r²SCAN gives Ga₅As₂PS₃ [Pmm2] a C44 of 30.7 GPa, a C55 of 45.3 GPa and a C66 of 16.0 GPa.